Compound; Symmetry; Functional; Remark; Result
BaInAlSi; Pmn21; DFT (r2SCAN); -; "density 4.65 g/cm³; energy above competing phases 43 meV/atom; cohesive energy 3.61 eV/atom; states at Fermi level 0.16 per eV per atom"
YAl2Si2; P-3m1; DFT (r2SCAN); -; "shear modulus 47 GPa; Young's modulus 118 GPa"
TlPr2MnTe5; Pbam; DFT (r2SCAN); "4f moments left out; the magnetic order is undecided"; "largest atomic moment 4.02 μB; magnetisation 0.15 T; size of the spin polarisation at Fermi level 100 %; lead of parallel spins over the best other order 2 meV per magnetic atom"
CaGaSb2; C2/m; DFT (r2SCAN); -; "density 5.14 g/cm³; energy above competing phases 120 meV/atom; cohesive energy 3.05 eV/atom; states at Fermi level 0.21 per eV per atom"